| Formula | Symmetry | Case | Theory | Remark | ΔEf [eV] |
|---|---|---|---|---|---|
| HfWN2 | P3 | neutral Hf vacancy (3-fold site), 36-atom cell, from the pure elements | LDA | doubtful: it includes the strain energy of another functional's geometry | 5.91 |
| SnSiO4 | Cmmm | neutral Si vacancy, 24-atom cell, from the pure elements | MACE-MPA-0 (machine-learned potential) | - | 12.88 |
| Ta₂NbSi₆ | C222 | Ta_Nb[0], 36-atom supercell, referenced to the pure elements | RPBE | doubtful: it includes the strain energy of another functional's geometry | 0.27 |
| zinc germanium nitride | R3m | Vac_Ge[0], -0.8% biaxial strain in the (0001) plane of the ordered structure, 28-atom supercell, referenced to the pure elements | PBE | doubtful: it includes the strain energy of another functional's geometry | 4.14 |
| LaYAl₂O₆ | R32 | Vac_Al[0], 40-atom supercell, referenced to the pure elements | PW91 | doubtful: it includes the strain energy of another functional's geometry | 11.83 |
| ordered HfGe₀.₅Si₀.₅O₄ | I4̄ | Vac_O[0] (next to 1 Si), 24-atom supercell, referenced to the pure elements | MACE-MPA-0 (machine-learned potential) | - | 5.87 |
| silica | C2 | Vac_O[0] (site 2 of 5), supercell size: 36 atoms, chemical potential limit: O-rich | PBEsol | - | 5.53 |
| willemite-II Si3N4 | I-43d | neutral Si vacancy, 28-atom cell, N-rich | PBE+D3(BJ) | doubtful: it includes the strain energy of another functional's geometry | 7.51 |
| SnGe | F-43m | neutral Sn interstitial, 32-atom cell, Sn-rich | PET-MAD-S 1.6 (machine-learned potential) | - | 2.76 |
| In₂Ga₂Al₃P₇ | I4̄m2 | Al_Ga[0], 28-atom supercell, referenced to the pure elements | revPBE+D3(BJ) | doubtful: it includes the strain energy of another functional's geometry | -0.31 |
| spinel ZnGa2O4 | Fd-3m | neutral Zn vacancy, 28-atom cell, from the pure elements | revPBE+D3 | doubtful: it includes the strain energy of another functional's geometry | 7.52 |
| ordered InP₀.₅Sb₀.₅ | P3m1 | P_Sb[0], 36-atom supercell, referenced to the pure elements | PET-OMAD-S (machine-learned potential) | - | -0.36 |
| ordered Mg₀.₅Zn₀.₅O | R3̄m | Mg_Zn[0], 28-atom supercell, referenced to the pure elements | PBE | - | -2.66 |
| ordered Ge₀.₅Si₀.₅O₂ | P2₁ | Vac_O[0] (site 4 of 4), 24-atom supercell, referenced to the pure elements | LDA | - | 4.18 |
| ordered Hg₀.₄Zn₀.₆S | Cm | Vac_S[0] (site 4 of 5), 30-atom supercell, referenced to the pure elements | LAK | doubtful: it includes the strain energy of another functional's geometry | 1.69 |
| W₅Ge₃ | P6₃/mcm | W_Ge[0], supercell size: 32 atoms, chemical potential limit: Ge-rich | PBEsol | - | 0.09 |
| NbW₂MoS₈ | P6̄m2 | Vac_S[0] (site 3 of 4), 36-atom supercell, referenced to the pure elements | LDA | doubtful: it includes the strain energy of another functional's geometry | 4.22 |
| In3Al3P4As2 | Cm | neutral Al-on-In antisite (next to 4 P), 36-atom cell, from the pure elements | PBE | doubtful: it includes the strain energy of another functional's geometry | -0.89 |
| ordered MoSe₀.₂₅Te₁.₇₅ | Pm | Vac_Te[0] (site 6 of 7), 24-atom supercell, referenced to the pure elements | rev-vdW-DF2 | - | 2.93 |
| Na₅CoSO₂ | P4/mmm | Vac_O[0], 36-atom supercell, referenced to the pure elements | PBE | - | 5.65 |
| Al₂Cu | P3̄m1 | Vac_Cu[0], supercell size: 27 atoms, chemical potential limit: Cu-rich | PBE | - | 0.80 |
| titanium nitride | - | Vac_Ti[0], supercell size: 32 atoms, chemical potential limit: N-rich | MACE-MPA-0 (machine-learned potential) | - | 0.02 |
| Cs₂LiGaF₆ | P3̄m1 | Vac_F[0], 30-atom supercell, referenced to the pure elements | PBEsol+D3(BJ) | doubtful: it includes the strain energy of another functional's geometry | 5.66 |
| RbSn2AsBr2 | P-6m2 | neutral Sn vacancy, 24-atom cell, from the pure elements | PET-OMat-S (machine-learned potential) | - | 0.36 |